Computed values

r²SCAN gives TiNb$_2$CN$_2$ in P3m1 a heat of formation of -1.0 eV per atom.
rSCAN gives HfVB$_2$ in Amm2 (remark: doubtful: it includes the strain energy of another functional's geometry) a heat of formation of -0.8 eV per atom.
DFT-LDA predicts that NaGeSb in P63mc has a heat of formation of -0.2 eV per atom.
HSE gives W3B2 in P4/mbm a heat of formation of -0.3 eV per atom.
vdW-DF3-opt1 gives La$_2$Pt$_2$IBr in C2/m a heat of formation of -1.5 eV per atom.
DFT-LDA gives CaHgF4 in P4/mmm a heat of formation of -2.9 eV per atom.
PET-OMat-S (machine-learned potential) gives Ti$_3$ReNi$_2$ in P4/mmm a heat of formation of -0.4 eV per atom.
mBEEF predicts that Y$_2$Ni$_8$SnGe in Immm has a heat of formation of -0.5 eV per atom.
AM05 predicts that Nb$_3$C$_2$ in P4/mbm has a heat of formation of -0.3 eV per atom.
DFT-LDA gives NbRh$_3$Al$_2$ in P4/mmm (remark: doubtful: it includes the strain energy of another functional's geometry) a heat of formation of -0.9 eV per atom.
PET-MAD-S 1.6 (machine-learned potential) gives In2SnSTe2 in P3m1 a heat of formation of -0.4 eV per atom.
optB86b-vdW predicts that TiTaWRu$_3$ in P3m1 has a heat of formation of -0.2 eV per atom.
MACE-MPA-0 (machine-learned potential) gives CaAu$_2$Ge$_2$ in I4/mmm a heat of formation of -0.4 eV per atom.
GGA-PBEsol predicts that Y$_2$Se$_2$Te in Immm has a heat of formation of -1.7 eV per atom.
DFT-LDA predicts that strontium disulfide (SrS$_2$) in I4/mcm has a heat of formation of -1.6 eV per atom.
PET-MAD-S 1.6 (machine-learned potential) predicts that MgSn$_2$ in C2/c (remark: doubtful) has a heat of formation of 0.0 eV per atom.
mBEEF predicts that Hf$_2$Ta$_2$Al$_3$ in P6/mmm has a heat of formation of -0.2 eV per atom.
PBEsol+D3(BJ) gives Rb4SiCN4 in C2/m (remark: doubtful: it includes the strain energy of another functional's geometry) a heat of formation of -0.5 eV per atom.
r²SCAN gives BaAl$_2$ZrO$_6$ in P$\bar{3}$m1 a heat of formation of -3.1 eV per atom.
GGA-PBEsol predicts that CdRh$_2$Sn in Fm$\bar{3}$m has a heat of formation of -0.4 eV per atom.
r2SCAN-L gives VRuIrPt in Pmmm a heat of formation of -0.4 eV per atom.
DFT-LDA predicts that copper(II) sulfide (CuS) in F$\bar{4}$3m has a heat of formation of -0.4 eV per atom. As measured, CuS (hexagonal, P63/mmc) has a formation enthalpy of -53 kJ/mol, or -0.275 eV/atom.
SOGGA gives KAgZn$_3$S$_4$ in Cm (remark: doubtful: it includes the strain energy of another functional's geometry) a heat of formation of -0.7 eV per atom.
r²SCAN gives Sr$_2$Ca$_4$Te$_3$Se$_3$ in C2/m a heat of formation of -2.1 eV per atom.